formula  system  functional  remark  change in the ideal tensile strength from the clean boundary's [%]
interstitial B at the Σ5 (310)[001] symmetric tilt grain boundary in bcc Mo  GB coverage: 1 B/(0.31 nm²), loading: tension along the GB normal, T: 0 K, lateral lattice: fixed, bicrystal: 52 sites, min. width: 5.2 Å, GB spacing: 13 Å  RPBE  not checked against measurements; too small to tell from the scatter between runs  8.1